{"formula": "N diffusion along the coincidence interface of Mo(110) with N-terminated wurtzite AlN(000-1)", "case": "matched at 6:5 surface cells, rotated by 19.5°, AlN strained by 1.4% and -0.6%", "xc": "PBEsol", "remark": "the same calculation in r2SCAN missed its lab check; an idealized interface", "segregation energy, E_seg, with respect to the most stable bulk site in Mo (negative for attraction) [eV]": -1.42}